Simulation summary

We ran r2SCAN+rVV10 on Ga-doped polar orthorhombic Hf0.75Zr0.25O2 (Pca2₁) with Ga on 12.5% of cation sites and charge-compensating vacancies on 3.12% of O sites (fully relaxed Hf21Zr7Ga4O62 supercell, one special quasi-random structure) (remark: not checked against measurements) and found that its K_VRH is 193 GPa and its Hill-averaged shear modulus is 88 GPa.
We ran optB86b-vdW on a heterobilayer of ZrSSe over HfSe2, stacked AbC AcB, with atomic planes Se, Zr, S from the bottom up in the upper layer (stacking listed bottom to top, anions in uppercase, layers strained to a common in-plane lattice constant) (remark: not checked against measurements) and found that its potential step ΔV (upper minus lower vacuum) is 86.0 mV, its interlayer C-mode frequency (rigid-layer approximation) is 13.8 cm-1 and its LB mode frequency (rigid-layer approximation) is 31.3 cm-1.
We ran r2SCAN+rVV10 on the reaction Si-O + H2 → Si-H + H-O of one molecule with one Si-O bond in SiO2 in a low-density amorphous state (in the pre-reactive complex for attack at Si in 4-fold O coordination, at a typical 1.61 Å bond to a leaving O that links 2 Si at an angle of 146°) (remark: the glass is a bond-switching model) and found that its separation between the Si under attack and the departing O is 1.61 Å, its r(Si_attacked–H_mol) for the molecule's attacking atom is 3.37 Å, its H–H separation between the attacking and transferring atoms of the molecule is 0.75 Å and its separation between the departing oxygen and the hydrogen being transferred is 3.30 Å.
We ran DFT-HSE06 on a nearest-neighbor V_Ga–In_Ga pair in wurtzite gallium nitride (total magnetic moment 3 μB for q = 0 and 2 μB for q = -1) (remark: the spin is unsure; the carrier changes its orbital on the way; such barriers missed their lab check, and real ones can be far lower) and found that its non-radiative electron-capture barrier by Marcus theory, starting from charge state 0 is 0.85 eV and its non-radiative hole-capture barrier by Marcus theory, starting from charge state -1 is 0.34 eV.
When a nearest-neighbor V_O–Be_Ga pair in β-gallium oxide (charge 0, spin 1/2, on the Ga site with 4 O at a mean 1.84 Å and the O site with 3 Ga at a mean 1.91 Å, about Cs symmetry, nucleus: O with 3 Ga at 1.83 to 1.93 Å, 1.93 Å from the atom with the most spin, mean of 2 alike) is calculated with DFT-HSE06 (remark: this charge is never the stable one), the p-orbital spin population in the atom's PAW sphere is 0.015 electrons.
When SrTiO3 (perovskite, 8 f.u. cell, 4 Ca in place of Sr) (single quasirandom supercell, space group P1, (111) film with in-plane lattice fixed to that of SrRuO3) is calculated with r2SCAN+rVV10 (remark: not checked against measurements; the perovskite cell's tilts and polarity may come from its cation order), the ΔE_strain relative to the unstrained structure is 19.2 meV per formula unit.
We ran PBE0-D3(BJ)/SMD//B3LYP-D4 on water-induced Si–Ge bond scission in aqueous Si(GeH3)(SiH3)(OH)-GeH3 (a molecular model of SiGe) (model with 3 extra explicit waters, reacting directly in pure water without forming an adduct) (remark: this method missed its lab check; ωB97M-V's barriers for Ge and SiGe are far above those from measured etch rates) and found that its Gibbs free energy barrier at 25 °C (largest rise from the reactants or any preceding minimum) is 83.7 kJ mol⁻¹ and its log10 of the Eyring rate constant per bond (s⁻¹) in pure water at 25 °C is -1.9.
When a nearest-neighbor V_Zr–Si_Zr pair in baddeleyite (zirconia) (charge -4, C1 symmetry, local vibrational mode: the 3rd highest of 3, mainly a stretch of O-Si) is calculated with DFT-r2SCAN (remark: its lab check passed, but had no case like this), the harmonic vibrational wavenumber is 869 cm-1, the harmonic LVM frequency ω with ³⁰Si instead of ²⁸Si as the defect Si atom is 863 cm-1 and the harmonic wavenumber after ¹⁶O → ¹⁸O isotopic substitution of one oxygen atom 1.65 Å from the defect's silicon is 839 cm-1.
We ran r2SCAN+rVV10 on the ligand transfer F* + AlCl3 → Cl* + AlFCl2, which hands Cl to a top Al atom (originally bonded to 4 F and 2 O) on AlOF in amorphous form (1.39 nm² surface cell) (remark: this method missed its lab check on barriers; a higher saddle may lie on the way; a more strongly bound state lies off this path; one site of one small amorphous model; the saddle covers only part of the step; the saddle may be that of another motion; the starting site has a lower form) and found that its overall barrier height with desorption, max(Ej − Ei) for state j after state i is 1.92 eV.
When the band of the bend of SiH bonded to Hf and two O (mixed with the antisymmetric Hf-O stretch of O bonded to three Hf and Si; wag of H bonded to Hf and Si; one mode per cell) at the reacting site after the step O-H* + SiH3(NSi2H6) → O-SiH3* + disilazane on hydroxylated m-HfO2(-111) with 2.3 terminal and 2.3 bridging OH groups per nm² (cell area 1.3 nm²) is calculated with DFT-PBEsol (remark: such values missed their lab check in r2SCAN+rVV10; the product may have lower forms; less sure, as it couples to atoms that were held), the ω_harm is 649 cm-1.
We ran LAK on r2SCAN geometries on orthorhombic MgZnO2 (Pmc2₁) doped with Ce at 3.12% of the Zn sites, i.e. 6.6×10²⁰ Ce per cm³ (chemically ordered alloy, periodic neutral impurities, r2SCAN lattice of the undoped host, spin-orbit coupling neglected) (remark: not checked against measurements; one dopant per cell can't show mixed charge states) and found that its no. of mobile electrons per dopant atom is 1.
We ran ωB97X-D3(BJ) on gaseous RuH(hfac)(CO)2 (name: dicarbonyl(hexafluoroacetylacetonato)hydridoruthenium) and found that its zero-point energy correction is 2.574 eV.